First-principles data

[DFT-r2SCAN] Mo-Rh-Ni compound Mo2RhNi (space group Pmmm, No. 47): E_f = -0.07 eV atom⁻¹
[DFT-HSE06] sodium lithium cesium sulfide (NaLiCs2S2) (space group C2/m, No. 12) (remark: doubtful: it includes the strain energy of another functional's geometry): E_f = -1.03 eV atom⁻¹
[DFT-PBEsol] Hg2Pb3S3Te2 (space group R3m, No. 160): E_f = -0.28 eV atom⁻¹
[MACE-MPA-0 (machine-learned potential)] Zn2Sn3O8 (space group C2/m): E_f = -1.66 eV atom⁻¹
[DFT-r2SCAN] La-Y-Cu-In compound LaYCu2In6 (space group Amm2, No. 38): E_f = -0.42 eV atom⁻¹
[PET-OMat-S (machine-learned potential)] SrCdICl3 (space group R3m, No. 160) (remark: doubtful: it relaxed to a cell whose proportions differ from the given one's by over 8%): E_f = -1.69 eV atom⁻¹
[vdW-DF2] TiTe (titanium monotelluride) (space group P-6m2, No. 187): E_f = -0.40 eV atom⁻¹
[DFT-HSE06] In4N3As (space group Pmm2): E_f = 0.12 eV atom⁻¹
[DFT-PBEsol] AgLaSn (space group P4/nmm): E_f = -0.64 eV atom⁻¹
[r²SCAN-L] Sr-Ni-Cu-Ga compound SrNiCuGa (space group R3m, No. 160): E_f = -0.32 eV atom⁻¹
[TPSS] FrNaHgS2 (space group I-4m2): E_f = -0.79 eV atom⁻¹
[SevenNet-0 (machine-learned potential)] Sc-Ti-Fe compound ScTiFe4 (space group F-43m, No. 216): E_f = -0.37 eV atom⁻¹
[DFT-PBEsol] Au-Cu-In compound AuCuIn4 (space group I422, No. 97): E_f = -0.09 eV atom⁻¹
[PET-OMat-S+D3(BJ) (machine-learned potential)] ordered Cs0.5Li2.5Bi (space group P3m1, No. 156): E_f = -0.47 eV atom⁻¹
[DFT (LDA)] cesium silver aluminum fluoride (CsAgAlF6) (space group C2, No. 5): E_f = -2.72 eV atom⁻¹
[vdW-DF-C09] iron gold fluoride (FeAuF6) (space group R-3, No. 148) (remark: doubtful: it includes the strain energy of another functional's geometry): E_f = -1.59 eV atom⁻¹
[DFT-r2SCAN] Sc2SSe2 (space group Immm, No. 71): E_f = -2.02 eV atom⁻¹
[DFT-PBEsol] Mn4RhAu3 (space group I4/mmm) (remark: not the ground state): E_f = 0.08 eV atom⁻¹
[DFT-HSE06] Mg2Cd3S5 (space group R-3m): E_f = -1.02 eV atom⁻¹
[DFT-HSE06] Ni3Si (space group I4/mmm) (remark: doubtful: it includes the strain energy of another functional's geometry): E_f = -0.37 eV atom⁻¹; vs experiment: Ni3Si (β', cubic, Pm-3m): formation enthalpy -35.5 kcal/mol
[DFT-HSE06] Ga4B2N4AsP (space group Cm, No. 8): E_f = -0.37 eV atom⁻¹
[DFT-r2SCAN] Ga7NP3As3 (space group R3m, No. 160): E_f = -0.37 eV atom⁻¹
[DFT-PBEsol] zirconium copper phosphide (Zr6CuP2) (space group P-62m, No. 189): E_f = -0.80 eV atom⁻¹
[PET-MAD-S 1.6 (machine-learned potential)] francium platinum hydride (FrPtH2) (space group Cmcm, No. 63): E_f = -0.39 eV atom⁻¹